| Crystal | Space group | System | Method | Result | observed |
|---|---|---|---|---|---|
| TiZr₃O₈ | #121 | Nb(Zr) (8-fold site), sublattice concentration 1/12 | PBEsol | substitution energy 3.25 eV | - |
| AlZnScO₄ | #160 | (112̄0)-oriented surface, 6.4 Å thick | LDA | mean distance to the nearest neighbour 1.867 Å; distance between the film's outermost nuclei 5.105 Å; shortest distance between two atoms 1.758 Å | - |
| zinc-blende CdS | F-43m | - | PBE | bulk modulus 63 GPa | CdS (wurtzite, P63mc): bulk modulus = 62 GPa (298 K) |
| Pt₂Pd₂Br₇Cl | - | two-dimensional structure | PBEsol | energy of formation -0.39 eV per atom | - |
| SnCu₂Mg₂Sb | #31 | (100)-oriented surface, 8.7 Å thick | vdW-DF-cx | work function 4.04 eV | - |
| AlInS₃ | #161 | Vac(Al)×, periodic cell with 30 atoms | r²SCAN | mean outward shift of the defect site's first shell of neighbours 0.090 Å; largest shift of a host atom 0.238 Å | - |
| Ga₃PAs₂ | #156 | - | PBE | calculated widest gap near the Fermi level 0.986 eV; calculated gap between filled and empty levels 0.986 eV | - |
| GaSc₃N₄ | #139 | - | PBE | lattice constant a 4.480 Å; lattice constant c 8.883 Å; density 4.855 g/cm³; mean distance to the nearest neighbour 2.218 Å; shortest distance between two atoms 2.208 Å | - |